Calculated properties

Formula, Space group, System, Theory, Remark, Result
BeCdSi2P4, I-4, -, vdW-DF3-opt1, -, formation energy -0.27 eV per atom
MoSi2-type Ti2Pd(101) surface, No. 139, 8.8 Å thick film, mBEEF, -, work function 3.26 eV
trigonal Ba3Nb2CrO9, No. 164, -, r2SCAN+rVV10, -, net magnetic moment 0.13 μB per atom
rhombohedral RbK2BiI6, No. 146, "barium replacing potassium (site 1 of 2), on 1 of 8 sublattice sites", r2SCAN+D4, doubtful: it includes the strain energy of another functional's geometry, substitution energy -0.51 eV
tetragonal Hf2Cu2Ga, No. 127, "neutral vacancy on the copper sublattice, supercell size: 30 atoms, reference: pure elements", PBEsol, -, formation energy 1.24 eV
rhombohedral Li4CaSb2(11-20) surface, No. 166, 9.3 Å thick film, HISS+SOC, -, electron affinity 2.59 eV
rhombohedral rubidium chloride, No. 160, "sulfur replacing chlorine (site 2 of 2), S doping level: 7.14%", HSE06, "doubtful: differences from other cells or methods may come from unequal k-meshes, smearings or other settings", largest spin moment on one atom 0.511 μB
tetragonal MoPt2Ag(110) surface, No. 123, 5.9 Å thick film, PBEsol, -, work function 4.94 eV
rhombohedral Zr2AlC(11-20) surface, No. 166, 6.6 Å thick film, LDA, -, density of states within about 0.2 eV of the Fermi level 0.803 states/eV per atom
tetragonal WFePt2(110) surface, No. 123, 7.7 Å thick film, MS-PBEl, doubtful: it includes the strain energy of another functional's geometry, surface energy 2.74 J/m²
cubic Ti8V3CrIr4, No. 221, -, PBEsol, -, energy of mixing from Ti2CrIr and Ti2VIr in the Fm-3m structure 1.902 meV/atom
rhombohedral Sn2AsTe(11-20) surface, No. 160, 4.1 Å thick film, r2SCAN+rVV10, -, density of states within about 0.2 eV of the Fermi level 0.286 states/eV per atom